Calculated properties

r²SCAN run on beta-Ge3N4 [P63/m], Ir substitutional on Ge (Ir(Ge)), sublattice concentration 1/18 finished: total spin magnetic moment of the cell = 1 μ_B, maximum site-projected spin moment = 0.369 μ_B
r²SCAN run on NiAs-type ScTe, Mn substitutional on Sc (Mn(Sc)), sublattice concentration 1/18 (remark: doubtful) finished: total spin magnetic moment of the cell = 3.536 μ_B
HSE06 run on Cu2Al2S3Te [C2], P substituting for S (site 1 of 2), 1 in 12 (remark: doubtful) finished: total spin magnetic moment of the cell = 1 μ_B
HSE06 run on NbVO5 [Pnma], Zr substitutional on Nb (Zr(Nb)), sublattice concentration 1/4 (remark: doubtful) finished: total spin magnetic moment of the cell = 1 μ_B
r2SCAN+D3(BJ)-ATM run on Mo2SSe2Te, P substituting for Se (site 2 of 2) in a sheet, 1 in 12 finished: total spin magnetic moment of the cell = 1 μ_B, maximum site-projected spin moment = 0.229 μ_B
r²SCAN run on CsAcTe2 [R-3m], Sb substitutional on Te (Sb(Te)), dopant: Sb, 12.5% finished: total spin magnetic moment of the cell = 1 μ_B, maximum site-projected spin moment = 0.528 μ_B
r2SCAN+D3(BJ)-ATM run on Mg3Ga2SnO8 [Cm], neutral Ga vacancy (V(Ga)) (site 2 of 2), simulation box of 28 atoms finished: total spin magnetic moment of the cell = 3 μ_B, maximum site-projected spin moment = 0.714 μ_B
HSE06 run on Zn2Cr3O8 [C2/m], Ga substitutional on Zn (Ga(Zn)), sublattice concentration 1/4 finished: total spin magnetic moment of the cell = 13 μ_B, maximum site-projected spin moment = 2.187 μ_B
HSE06 run on FeRh2S4 [I41/amd], Cl substitutional on S (Cl(S)), sublattice concentration 1/16 finished: total spin magnetic moment of the cell = 14.99 μ_B, maximum site-projected spin moment = 3.138 μ_B
TASK run on Rb3KS2 [P-4m2], Bi substituting for S, 1 in 8 finished: total spin magnetic moment of the cell = 1 μ_B
r2SCAN-L run on Sc2GaAl2N5 [R3m], neutral Sc vacancy (V(Sc)) (site 2 of 2), simulation box of 40 atoms (remark: doubtful: the moment doesn't fit the electron count, so bands are partly filled on this k-mesh) finished: total spin magnetic moment of the cell = 1.997 μ_B, maximum site-projected spin moment = 0.237 μ_B
TM run on CsLaTe2 [R-3m], neutral Te vacancy (V(Te)), simulation box of 28 atoms (remark: doubtful: the moment doesn't fit the electron count, so bands are partly filled on this k-mesh) finished: total spin magnetic moment of the cell = 0.760 μ_B, maximum site-projected spin moment = 0.040 μ_B
optB88-vdW run on KScTl2I6 [R3], neutral Tl vacancy (V(Tl)) (site 1 of 2), simulation box of 30 atoms (remark: doubtful: the moment doesn't fit the electron count, so bands are partly filled on this k-mesh) finished: total spin magnetic moment of the cell = 0.847 μ_B, maximum site-projected spin moment = 0.142 μ_B
GGA-PBEsol run on Sr2CoGe2O7 [P-421m], Sb substitutional on Co (Sb(Co)), sublattice concentration 1/4 finished: total spin magnetic moment of the cell = 8.074 μ_B, maximum site-projected spin moment = 2.320 μ_B
optB86b-vdW run on Ca2MgO3 [P-3m1], P substitutional on O (P(O)) (next to 3 Ca and 3 Mg), sublattice concentration 1/12 finished: total spin magnetic moment of the cell = 0.998 μ_B, maximum site-projected spin moment = 0.289 μ_B
r2SCAN+D3(BJ)-ATM run on Cd3Zn4S3Te4 [R3m], Bi substitutional on S (Bi(S)) (site 2 of 3), sublattice concentration 1/9 (remark: doubtful: the moment doesn't fit the electron count, so bands are partly filled on this k-mesh) finished: total spin magnetic moment of the cell = 0.721 μ_B, maximum site-projected spin moment = 0.153 μ_B
r2SCAN+D3(BJ)-ATM run on AgCN4H4 [P-1], neutral H interstitial, 40-atom cell (remark: doubtful: the cell isn't fully relaxed) finished: total spin magnetic moment of the cell = 1 μ_B, maximum site-projected spin moment = 0.223 μ_B
SOGGA run on Ag2BiO3 [Pnn2], Zn substituting for Ag (3-fold site), 1 in 8 (remark: doubtful: the moment doesn't fit the electron count, so bands are partly filled on this k-mesh) finished: total spin magnetic moment of the cell = 0.623 μ_B, maximum site-projected spin moment = 0.084 μ_B
r²SCAN run on K2FeGeTe4 [I-42m], Sb substitutional on Fe (Sb(Fe)), sublattice concentration 1/4 finished: total spin magnetic moment of the cell = 11 μ_B, maximum site-projected spin moment = 3.450 μ_B
HSE06 run on 1T-PtS2 [P-3m1], Co substitutional on Pt (Co(Pt)), dopant: Co, 16.7% (remark: doubtful) finished: total spin magnetic moment of the cell = 0.223 μ_B, maximum site-projected spin moment = 0.023 μ_B
GGA-PBEsol run on tetragonal SrTiO3 [I4/mcm], Sb substitutional on Ti (Sb(Ti)), sublattice concentration 1/8 (remark: doubtful) finished: total spin magnetic moment of the cell = 0.266 μ_B, maximum site-projected spin moment = 0.048 μ_B
r²SCAN run on Cd8SeTe7 [R3m], Cl substituting for Te (site 5 of 7), 14.3% Cl (remark: doubtful) finished: total spin magnetic moment of the cell = 0.111 μ_B, maximum site-projected spin moment = 0.035 μ_B
r2SCAN+rVV10 run on Cd5S3Te2 [Cm], Sb substitutional on Te (Sb(Te)), sublattice concentration 1/6 (remark: doubtful: the moment doesn't fit the electron count, so bands are partly filled on this k-mesh) finished: total spin magnetic moment of the cell = 0.667 μ_B, maximum site-projected spin moment = 0.202 μ_B
MVS run on PrSF [P4/nmm], O substituting for F, 25% O finished: total spin magnetic moment of the cell = 7.002 μ_B, maximum site-projected spin moment = 1.738 μ_B